Simulation summary

Within ωB97X-D3(BJ), the gas-phase silylation WOCl4 + Si2Cl6 → WO(SiCl3)Cl3 + SiCl4 is found to have a W-Cl distance (reacting bond in the first reactant) of 2.28 Å, a W-Cl Mayer bond order (reacting bond in the first reactant) of 1.10, a Hirshfeld charge on the W in the first reactant of 0.69 e, a Si-Si distance (reacting bond in the second reactant) of 2.31 Å, a Si-Si Mayer bond order (reacting bond in the second reactant) of 0.90 and a Hirshfeld charge on the Si at the reaction site in the second reactant of 0.24 e.